DFT results

- AgZr3Te6 (P-31m): r2SCAN average volume per atom 30 Å³ per atom
- Sc8ThGe2S8 (P2/m): r2SCAN energy relative to the most stable decomposition products 33 meV atom⁻¹, density of states at the Fermi energy 0.33 per eV per atom
- Ca6Y4CoNi15GaSi3 (P-1): r2SCAN heat of formation -0.3 eV per atom
- Bi23IrO36 (P1): HSE06 theoretical bandgap energy 2.3 eV
- Ta2Co3Al (P63/mmc): r2SCAN, from the Fermi surface direction-averaged plasma frequency 2.84 eV
- ScZr3C3 (C2/m), isolated O solute atom: r2SCAN+rVV10 solution energy of O on the C site -7.60 eV, E_sol(O_C) at the solubility limit -0.59 eV, misfit volume of substitutional oxygen on the carbon sublattice -6.3 Å^3
- Ag2S (102) (P212121): r2SCAN surface energy γ 0.4 J/m²
- Mn5FeCr6N12 (P4/mmm), neutral N-site vacancy, nitrogen chemical potential at its upper limit: r2SCAN formation energy E_f 0.3 eV
- W7TcSi2 (Pmma): r2SCAN heat of formation -0.1 eV per atom
- NaHfPd6 (100) (P4/mmm): r2SCAN E_vac − E_F 3.4 eV
- Ba3SiO (Cmcm): r2SCAN+rVV10 magnetization M 0.0 μB per atom
- LaLu(BO3)2 (P-1): HSE06 theoretical bandgap energy 7.0 eV